Computed values

compound, case, method, strain energy [meV per atom], ⟨σ_∥⟩ (tension positive) [GPa]
hexagonal Nd2O3, +1% isotropic strain within the (0001) plane, PET-OMat-S (machine-learned potential), 2.111, 2.180